compound & symmetry & system & theory & remark & result \\
\hline
Mg3CdO4 & Pmn21 & Cu substituting for Cd, 1 in 4 & r2SCAN+D3(BJ)-ATM & - & net spin moment of the cell 1 μB; largest spin moment on one atom 0.698 μB \\
orthorhombic BaPd$_2$Al$_5$ & Immm & (010) face, 18.3 Å film & HSE06 & - & calculated band gap 0.00 eV \\
MgIr2In & Fm-3m & neutral In vacancy, 32-atom cell, from the pure elements & vdW-DF-C09 & doubtful: it includes the strain energy of another functional's geometry & formation energy 4.35 eV \\
monoclinic In$_5$GaP$_6$ & Cm & V$_{\mathrm{In}}$ (q = 0) defect (site 3 of 5), 36-atom cell & LDA & - & calculated gap between filled and empty levels 0.000 eV \\
monoclinic ordered Zr$_{0.5}$Ti$_{0.5}$Se$_2$ & P2/m & C$_{\mathrm{Se}}$ defect (next to 1 Ti and 2 Zr), 1 in 16 & MS-B86bl & - & density of states within about 0.4 eV of the Fermi level 0.321 states/eV per atom \\
orthorhombic ordered CdS$_{0.6}$Se$_{0.4}$ & Immm & V$_{\mathrm{Se}}$ (q = 0) defect, 30-atom cell & PBEsol & - & density of states within about 0.4 eV of the Fermi level 0.121 states/eV per atom \\
2H-BaNiO3 & P63/mmc & - & PBEsol+DMFT & - & largest lasting moment of a d shell in the paramagnet 0.008 μB; largest instantaneous moment of a d shell 1.176 μB \\
2H-SnS2 & P-3m1 & Se substituting for Sn, 1 in 9 & rVV10 & - & substitution energy 2.02 eV \\
trigonal germanium (Ge) & P$\bar{3}$m1 & Be$_{\mathrm{Ge}}$ defect, 1 in 36 & r2SCAN & doubtful: the cell may not be fully relaxed & change in volume per atom -1.079 % \\
tetragonal vanadium(III) oxyfluoride (VOF) & P4$_1$2$_1$2 & (100) face, 9.2 Å film & r2SCAN+D3(BJ) & - & electron affinity 5.07 eV \\
trigonal SrPtPoO$_6$ & P312 & Ar$_{\mathrm{i}}$ (q = 0) defect, 27-atom cell & HSE06 & - & calculated widest gap near the Fermi level 2.386 eV; calculated gap between filled and empty levels 2.386 eV \\
orthorhombic VCr & Cmmm & (010) face, 10.4 Å film & LDA & doubtful: it includes the strain energy of another functional's geometry & surface energy 3.22 J/m2 \\
trigonal Ca$_2$MgS$_3$ & P$\bar{3}$m1 & - & PET-OMat-S (machine-learned potential) & without LO-TO splitting & highest zone-center phonon frequency 336 cm-1 \\
hexagonal YRu$_6$As$_4$ & P$\bar{6}$m2 & V$_{\mathrm{Ru}}$ (q = 0) defect (12-fold site), 33-atom cell, from the pure elements & r2SCAN & - & formation energy 0.60 eV \\
W2Fe3Si & P63/mmc & (10-10) surface, 8.1 Å film & PBEsol & - & work function 4.83 eV \\
HfSeHBr & R3m & sheet, 2 layers & rVV10 & - & cleavage energy 0.47 J/m2 \\